Computed values

DFT-r2SCAN gives an O atom (bonded to 3 In and 1 Ga; 3.44 Å from the defect) at an O vacancy (charge 0; the missing O was bonded to 2 In and 2 Zn; nearest metals Zn at 1.6 Å, In at 1.9 Å, In at 2.2 Å, Zn at 2.4 Å and In at 3.5 Å) in a-In–Ga–Zn–O with cation ratio In:Ga:Zn = 2:1:1 (remark: not checked against measurements; a learned potential made the glass; with the core hole its sign may differ) an initial-state O 1s binding-energy shift (relative to its element's mean in the defect-free film) of 0.58 eV and an initial-state O 1s binding-energy shift (relative to the same atom without the defect) of 0.16 eV.